First-principles data

Compound; Space group; Theory; Result; expt.
1T-titanium disulfide; P-3m1, trigonal; r2SCAN; "plasmonic figure of merit −ε′/ε″ at 633 nm 0.00; reflectance R at λ = 633 nm 46 %; light transmittance τv of a layer of thickness 10 nm under daylight illumination 35 %"; -
KAu3S2; P-3m1, trigonal; r2SCAN+rVV10; "crystallographic density Dx 7.55 g/cm³; E_hull (compound itself excluded from the hull) 27 meV/atom; cohesive energy 3.52 eV/atom"; -
schafarzikite-type zinc antimonite; -; r2SCAN with independent particles and HSE06's gap, at 589 nm; "birefringence at 589 nm (if below the direct band gap) 0.057; sub-direct-gap refractive index n(589 nm) 2.18"; -
MgAlSiN3; Cc, monoclinic; r2SCAN, for one domain at 0 K; magnitude of the longitudinal piezoelectric coefficient d33 along c 7.4 pC/N; -
AcNiSn3; Cmmm, orthorhombic; r2SCAN, from the optical spectrum; intraband plasma frequency 3.56 eV; -
ordered Cd0.5Zn0.5SiO3; P21/c, monoclinic; r2SCAN; average volume per atom 11.2 Å³ per atom; -
KLi2Br3; Cmc21, orthorhombic; r2SCAN; average volume per atom 30.5 Å³ per atom; -
KHSe; R3m, rhombohedral; r2SCAN+rVV10; average volume per atom 24.9 Å³ per atom; -
Cs2(ClO4)Br; I-42m; r2SCAN; net spin moment 0.00 μB/atom; -
gallium(II) sulfide; R-3m, rhombohedral; r2SCAN+rVV10; "crystallographic density Dx 3.91 g/cm³; E_hull (compound itself excluded from the hull) 6 meV/atom; cohesive energy 3.82 eV/atom"; GaS (hexagonal, P63/mmc): density = 3.8 g/cm³ (298 K)
YCuCl; P-3m1, trigonal; r2SCAN; "smallest principal plasma frequency ħω_p 0.16 eV; solar absorptance of a flat surface 57 %; ratio of the second-largest to the largest principal plasma energy 1"; -
Na6SnAs; P321, trigonal; r2SCAN; formation energy from the elements -0.35 eV/atom; -